Co₄IrTa [F-43m] by DFT-PBEsol (remark: doubtful) => magnetization M 0.88 μ_B/atom
CoCrPt₂ [P4/mmm], +3% biaxial strain parallel to (001) by HSE12s (remark: doubtful: it relaxed to a cell whose proportions differ from the given one's by over 8%) => magnetization M 1.65 μ_B/atom
Ag₂Cu₉Ni₃Pt [Cm] by DFT-r2SCAN => magnetization M 0.10 μ_B/atom
iron monoarsenide [I4₁md] by DFT-r2SCAN => magnetization M 1.17 μ_B/atom
FeAu3F7 [Cmmm] by TPSS => magnetization M 0.36 μ_B/atom
Cu3Pt2Ni [P3m1] by DFT-PBEsol => magnetization M 0.06 μ_B/atom
Co₄CuPt [P-6] by HSEsol => magnetization M 1.39 μ_B/atom
F₆KRe [Fm-3m], [110] axis strained uniaxially by +2% by WC => magnetization M 0.25 μ_B/atom
Co₃CuTaW [R3m] by r²SCAN+rVV10 => magnetization M 1.06 μ_B/atom
L12 FePd₃, [110] axis strained uniaxially by -2.4% by DFT (LDA) => magnetization M 1.05 μ_B/atom; vs experiment: unstrained FePd3 (Cu3Au type, Pm-3m): saturation moment per atom 1.09 μB (0 K, ordered state)
IrMnMoTa [F-43m] by DFT-r2SCAN (remark: doubtful) => magnetization M 0.76 μ_B/atom
FeMn₇ [I4/mmm] by DFT-PBEsol => magnetization M 0.04 μ_B/atom
CrOsCo4Al2 [R-3m] by DFT (LDA) => magnetization M 0.91 μ_B/atom
Gd2BiO2 [I4/mmm], +4.5% shear strain between [100] and [001] by DFT-PBEsol => magnetization M 2.79 μ_B/atom
Co5Ni3Pt2 [Amm2], +4.5% shear strain between [010] and [001] by DFT-HSE06 => magnetization M 1.35 μ_B/atom
MnPtTe [R3m] by SOGGA => magnetization M 0.00 μ_B/atom
SrNiMnGe2 [I-4m2] by DFT (LDA) => magnetization M 0.44 μ_B/atom
N₂NiOSr₃ [P4/mmm], in the unit cell of Ba₃NiN₂O by DFT-r2SCAN => magnetization M 0.29 μ_B/atom
BeMnSe₂ [P-4m2], magnetic ordering: 120° spiral by DFT-HSE06 => magnetization M 0.00 μ_B/atom
Nb3TaCo4 [P4/mmm] by r²SCAN+SOC => magnetization M 0.91 μ_B/atom
Co₄Ga₂MgV [P4/mmm] by DFT-PBEsol => magnetization M 0.12 μ_B/atom
BiGaNi₂O₆ [R3], -2.4% biaxial strain parallel to (11-20) by DFT-PBEsol => magnetization M 0.19 μ_B/atom
BiCuFe [P4/nmm], under uniaxial strain of +1.6% in the [001] direction, other dimensions fixed by vdW-DF-C09 => magnetization M 0.81 μ_B/atom
Co₃Hf₂Ni₄ [C2/m] by PBEsol+SOC => magnetization M 0.33 μ_B/atom